Calculated properties

| formula | space group | method | average volume per atom [A^3/atom] |
|---|---|---|---|
| SnSSe | Cm | PBE+D3(BJ) | 24.1 |